Simulation summary

Within PET-MAD-S 1.6 (machine-learned potential), a neutral vacant Pt site (VPt) (site 1 of 4) in monoclinic Pt<sub>2</sub>Cu<sub>3</sub> intermetallic in Pm, monoclinic (Cu-rich case, periodic cell with 30 atoms) is found to have an E<sub>f</sub> of 1.4 eV. monoclinic Au<sub>4</sub>Mg<sub>2</sub>SiGeS<sub>6</sub>Se<sub>2</sub> in Cm, monoclinic was studied in GGA-PBEsol (remark: doubtful: it relaxed to a cell whose proportions differ from the given one's by over 8%), where its harmonic average of the effective mass of holes over crystal directions equals 0.489 m_e and its mixing enthalpy with respect to Cm Au<sub>2</sub>MgSiS<sub>3</sub>Se and Cm Au<sub>2</sub>MgGeS<sub>3</sub>Se equals 0.620 meV atom⁻¹. Pt4Cu3 in R3 was studied in vdW-DF2, where its DOS near E<sub>F</sub> (about ±0.4 eV) equals 0.768 states/eV per atom. tetragonal CaNb<sub>2</sub>Ir<sub>2</sub> intermetallic in I4/mmm, tetragonal was studied in TM, where its DOS near E<sub>F</sub> (about ±0.4 eV) equals 0.524 states/eV per atom.